Simulation summary

[r²SCAN+rVV10//rev-vdW-DF2] bond scission (CH3)2NNH2* → CH3N(CH2)NH2* + H* on Mo(110) bearing 1.1 coadsorbed toluene per nm², A = 1.75 nm² (remark: the same calculation in rev-vdW-DF2 missed its lab check on clean surfaces' barriers): activation barrier from the adsorbed reactant = 0.47 eV
[optB88-vdW//rev-vdW-DF2] elementary step AlH(CH3)F* → AlH(CH3)* + F* at the Al/Ru-terminated (110) surface of RuAl (remark: the same calculation in rev-vdW-DF2 missed its lab check; the top lies below the separated reactants or products): activation barrier from the adsorbed reactant = 0.45 eV, energy of the transition state relative to the gas-phase reactant = -2.27 eV
[RPBE//rev-vdW-DF2] reaction Al(CH3CH(CH2)CH3)3* → Al(CH3CH(CH2)CH3)2* + CH3CH(CH2)CH3* on Al/Ni-terminated NiAl(110) precovered with 1.8 acac per nm², 1.64 nm² cell, acac: acetylacetonate (remark: the reactant is unbound in this method, so this means little): activation barrier from the adsorbed reactant = 0.16 eV
[RPBE//rev-vdW-DF2] breakup of surface-bound Rh(CH2CHCH2)3 into adsorbed Rh(CH2CHCH2)2 and CH2CHCH2 fragments on the (211) face of rhodium already carrying 7.9 NH per square nanometer, A = 1.78 nm² (remark: an adsorbed state may be short-lived; the reactant is unbound in this method, so this means little): activation barrier from the adsorbed reactant = 0.19 eV
[rev-vdW-DF2] the reaction CoCp(CO)2* → Co(cyclo[CCHCHCHCH])(CO)2* + H* on Co/Si-terminated CoSi(100) precovered with 14.1 Si per nm², 1.56 nm² cell (remark: this method missed its lab check on clean surfaces' barriers; the surface itself rearranges; the barrier may be too high, as the path starts above the reactants' lowest state): activation barrier from the adsorbed reactant = 1.39 eV
[optB88-vdW//rev-vdW-DF2] the reaction Cu(hfac)(cod)* → Cu(hfac)* + cod* on Al-terminated θ-CuAl2(001) precovered with 21.9 Cu per nm², 1.83 nm² cell, cod: 1,5-cyclooctadiene, hfac: hexafluoroacetylacetonate (remark: the same calculation in rev-vdW-DF2 missed its lab check on clean surfaces' barriers; the surface itself rearranges; the layer rearranges into a lower form than its reference; an adsorbed state may be short-lived; it may split as it lands; the barrier may be far too high, as the path may not begin at the reactant's lowest pose; counts from the reactant's rearranged layer; the top may be too high, as its layer is in a higher form than the reactant's; the layer is metastable; only an estimate, as no saddle converged): activation barrier from the adsorbed reactant = 0.48 eV
[rev-vdW-DF2] the reaction CHCHCCCHCHC* → CCHCHCC* + C2H2* on Ir(100) (remark: this method missed its lab check): activation barrier from the adsorbed reactant = 1.35 eV
[r²SCAN+rVV10//rev-vdW-DF2] bond scission of adsorbed AlH(CH2CHCH2) that gives AlH* and CH2CHCH2* on the Al-terminated (10-11) surface of Ni2Al3 (remark: the same calculation in rev-vdW-DF2 missed its lab check; the saddle has no imaginary mode on a rigid slab; the barrier may be too low, as DFT didn't follow the whole path; the barrier may be far too high, as the path may not begin at the reactant's lowest pose): activation barrier from the adsorbed reactant = 0.85 eV